DFT results

2H-MoS2 in P63/mmc, Se on S's site next to interstitial H, 2H polytype, at the measured lattice, charge +1, C3v symmetry / HSE / H–S bond length at the defect 1.361 Å